First-principles data

1. H_i in amorphous InGaZnO4 with a low mass density of 5.53 g/cm³, 168-atom sample no. 5: DFT (r2SCAN) (remark: a learned potential made the glass; not checked against measurements; the RPA puts such levels lower in energy) level depth E_C − ε(+1/-1) with each charge at its own most stable site (charge -1 limited to the hydride form) -0.82 eV, energy separation E_C − E_T for the +1/-1 transition between the lowest-energy sites of the two charge states -0.59 eV
2. N on O's site in amorphous In-Ga oxide (In:Ga = 1:5), at an O site originally bonded to Ga at 1.84 Å, Ga at 1.90 Å, Ga at 1.98 Å: hybrid DFT (HSE06) (remark: a learned potential made the glass; not checked against measurements, and a related check on crystals missed; a single hole may be bound too weakly; one site in one model; includes a lasting rearrangement of the glass) transition level ε(0/-1) measured down from the CBM 1.18 eV, transition level ε(0/-1) measured from the VBM 2.01 eV
3. H_O (one H on an O site) in amorphous In-Ga-Zn oxide with In:Ga:Zn = 1:2:1, mean over sites: DFT (r2SCAN) (remark: a learned potential made the glass; not checked against measurements; the RPA puts such levels lower in energy; some of its traps are shallow in r2SCAN, and may ionise in a larger cell) transition level ε(+1/-1) measured down from the CBM -0.76 eV, E_CBM − ε(+1/-1), with any energy-lowering hop made in each charge state -0.86 eV
4. an interstitial O2 molecule in amorphous In-Zn oxide (In:Zn = 5:1), at a site beside a void where it rests at charge 0 as a triplet O2 molecule, with O bonded to no metal, and O bonded to no metal: DFT (r2SCAN) (remark: a learned potential made the glass; not checked against measurements, and a related check on crystals missed; one site in one model; in a larger cell the conduction band may take its electrons) transition level ε(0/-1) measured down from the CBM -0.19 eV